formula & symmetry & functional & density of states N(E) averaged over approximately E_F ± 0.4 eV [states/eV per atom] & mixing energy relative to RhNiZn₂ and CoNiZn₂ in the Fm3̄m structure [meV/atom] \\
\hline
CoRh₂Ni₃Zn₆ & Immm & SOGGA & 0.581 & 3.081 \\